First-principles data

Compound	Case	Method	Remark	Minimum log10 ratio of the uptake rate on W(110) to that on Si₃N₄ at 150 °C	Minimum log10 ratio of the uptake rate on W(110) to that on Si₃N₄ at 250 °C	Minimum log10 ratio of the uptake rate on W(110) to that on Si₃N₄ at 350 °C	Upper limit of the common logarithm of the uptake rate on W(110) divided by that on Si₃N₄, 150 °C	Upper limit of the common logarithm of the uptake rate on W(110) divided by that on Si₃N₄, 250 °C	Upper limit of the common logarithm of the uptake rate on W(110) divided by that on Si₃N₄, 350 °C
bare W(110) vs. amorphous Si₃N₄, NH₂ and NH densities 4.3 and 4.3 nm⁻²	initial uptake of HfCl4 after the inhibitor butyltrihydroxysilane (100 Pa; a full layer wherever it stays), precursor at 10 Pa	transition-state theory on optB88-vdW//r2SCAN+rVV10 (no better than guessing on published processes)	r2SCAN+rVV10 missed its lab check on sticking probabilities; first steps on ideal surfaces, not a film's selectivity; one patch of a glass that a learned potential made; the limits are for a further step that takes 1 s or no time; the slab has a lower form; this approach missed its lab check on selectivity; uptake on Si3N4 is rough; uptake on W(110) is rough	-41.1	-33.7	-28.2	-20.7	-17.2	-14.4